Computed values

formula  system  theory  remark  result
an O vacancy near the interface of HfO2 on In-terminated InP(001)  0.3 Å into the amorphous HfO2 from interface 1, the upper cation-terminated (001) face of InP against HfO2, at a site bonded to 1 Hf + 2 In, Fermi level at the VBM of InP, against O2 molecules  HSE06 hybrid DFT  one site in one model; includes a wider rearrangement of the stack; not checked against measurements  defect formation energy E_f for q = +1 1.12 eV; defect formation energy E_f for q = 0 1.97 eV
CpHf(N(CH₃)₂)2 on Hf/N-terminated HfN(100)  -  r2SCAN+rVV10//rev-vdW-DF2  the same calculation in rev-vdW-DF2 missed its lab check  E_f (vs. Hf(s), CH₄(g), NH₃(g), H₂(g)) 5.76 eV
CC(O)O on Ir(100)  -  rev-vdW-DF2  this method missed its lab check  formation energy taking CH₄(g), H₂O(g) and H₂(g) as reference states 3.07 eV
CHNC on Al/Ru-terminated RuAl(110)  -  rev-vdW-DF2  this method missed its lab check  formation energy taking CH₄(g), NH₃(g) and H₂(g) as reference states 3.32 eV
RhF₂ adsorbed on the mixed aluminum/rhodium-terminated (110) face of RhAl already covered with 5.9 Al(CH₃) species per square nanometer  lateral cell area: 1.01 nm²  optB88-vdW//rev-vdW-DF2  the same calculation in rev-vdW-DF2 missed its lab check on clean surfaces; the layer rearranges into a higher form than its reference, and a lower one may exist  ΔEf (vs. Rh(s), HF(g), H₂(g)) -0.01 eV; change in adsorbate binding energy from the clean surface (positive = weakened, negative = strengthened) 0.55 eV
CH₃CHOH on the hfac-covered Rh(111) surface (1.3 hfac nm⁻²)  1.57 nm² cell, hfac: hexafluoroacetylacetonate  rev-vdW-DF2  this method missed its lab check on clean surfaces  formation energy taking CH₄(g), H₂O(g) and H₂(g) as reference states 1.00 eV
CH₂CH₂I adsorbed on Ru(0001) already carrying 11.8 F adatoms per square nanometre  lateral cell area: 1.02 nm²  rev-vdW-DF2  this method missed its lab check on clean surfaces  formation energy taking CH₄(g), HI(g) and H₂(g) as reference states 1.61 eV
extra H atom at an interstitial site near the amorphous Y₂O₃/amorphous SiO₂ interface  site in a-Y₂O₃ at 3.7 Å from interface no. 1, bound to 1 O in the +1 state and to 3 Y in the -1 state, Fermi energy at the a-Y₂O₃ valence band edge, vs. H₂ molecules  r2SCAN meta-GGA  one site in one model; its depth differs with its charge; not checked against measurements  defect formation energy E_f for q = +1 -1.88 eV